Simulation summary

When In$_{3}$MgLa$_{4}$ (space group #166) is calculated with mBEEF, the density of states within about 0.4 eV of the Fermi level is 0.759 states/eV per atom.

When neutral antisite Sc on the As sublattice in ordered Sc$_{5}$Sb$_{1.5}$As$_{1.5}$ (space group #189) (32-atom cell) is calculated with r2SCAN+D3(BJ)+SOC, the density of states within about 0.4 eV of the Fermi level is 0.854 states/eV per atom.

When substitutional As on the Ti site in Rh$_{3}$Ti (space group #221) (1 in 8) is calculated with HISS, the density of states within about 0.4 eV of the Fermi level is 0.491 states/eV per atom.

We ran PBEsol on AuPtBaAs$_{2}$ (space group #129) and found that its density of states within about 0.4 eV of the Fermi level is 0.310 states/eV per atom.